crystal	system	theory	remark	maximum guest harmonic frequency in the frozen-host approximation [cm^-1]	2nd highest harmonic frequency of the guest (host atoms fixed) [cm^-1]
reduced-density amorphous SiO2	one Xe atom, at one cell's bottleneck, in a ring of 8 Si and 8 O atoms, centred 2.7 Å from the nearest atom of the undisturbed glass, closest contact Xe to O 3.03 Å, at the transition state	r2SCAN+rVV10	the glass is a bond-switching model	110	70